First-principles data

Crystal; Space group; Functional; Bulk elastic modulus [GPa]
CrFe11Si4; R-3m; r2SCAN; 187
Mg3(AsO4)2; P21/c; r2SCAN; 72
MnFe(BO3)2; P-1; r²SCAN+U; 177
PdPt5Zn6; P2/m; r2SCAN; 191
Hf6NiTe2; P-62m; r2SCAN; 132
Sr2LaBiO6; R-3; r2SCAN; 110
La8IrAs3Te4; R-3m; r²SCAN+rVV10; 61
K2CoF6; Fm-3m; r²SCAN+U; 25
LaYSi3; Cmcm; r2SCAN; 90
Fe5Co3; P4/mmm; r2SCAN; 201
YCo3Si2; Imma; r2SCAN; 183
Ti8Sb; I4/mmm; r2SCAN; 117
Tb4Co3Ga16; P4/mmm; r2SCAN; 98
Mg5Ag; P-62m; r2SCAN; 48
MgPdBi; F-43m; r2SCAN; 79
cubic CsCdCl3; Pm-3m; r²SCAN+rVV10; 38
HfCoNiGa; F-43m; r2SCAN; 171
SrZrPt2Ga2; P-3m1; r2SCAN; 91
KSb2Se4; P-1; r²SCAN+rVV10; 21
Nb4FeBi2; I4/mcm; r2SCAN; 110
Hf2NiGa3; Cm; r2SCAN; 141
C14H11BrO2S; P21; r²SCAN+rVV10; 14
CoIr; C2/m; r2SCAN; 265
Y4SbPTe2; P2/m; r²SCAN+rVV10; 71
ordered W0.75Mo0.25Te0.5Se1.5; P-6m2; r²SCAN+rVV10; 49
ScVRh2Sb2; Pmn21; r2SCAN; 141
Sc2CuAu; Fm-3m; r2SCAN; 108
P2TeO6F2; P-3; r²SCAN+rVV10; 25
CaTiMo(PO4)3; R3c; r²SCAN+U; 127
Zr2Nb2Pd; I4/mmm; r2SCAN; 144
Zn2Sn; Imm2; r2SCAN; 65
HgBi2; C2/c; r²SCAN+rVV10; 39